DFT results

Y<sub>2</sub>MgIr<sub>2</sub> (space group Immm) by r2SCAN => yttrium 4d density of states at the Fermi energy per eV per yttrium atom 0.49, iridium 5d density of states at the Fermi energy per eV per iridium atom 0.33
TiCo5Ga2 (space group I4/mmm) by r2SCAN => titanium 3d density of states at the Fermi energy per eV per titanium atom 0.48, cobalt 3d density of states at the Fermi energy per eV per cobalt atom 0.38, gallium 4s density of states at the Fermi energy per eV per gallium atom 0.029, gallium 4p density of states at the Fermi energy per eV per gallium atom 0.13
CrPdPt<sub>2</sub> (space group P4/mmm) by r2SCAN => chromium 3d density of states at the Fermi energy per eV per chromium atom 1.20, palladium 4d density of states at the Fermi energy per eV per palladium atom 1.18, platinum 5d density of states at the Fermi energy per eV per platinum atom 1.09
Pr14C14Cl9 (space group Pc) by r2SCAN => praseodymium 5d density of states at the Fermi energy per eV per praseodymium atom 0.49, carbon 2p density of states at the Fermi energy per eV per carbon atom 0.21, chlorine 3p density of states at the Fermi energy per eV per chlorine atom 0.025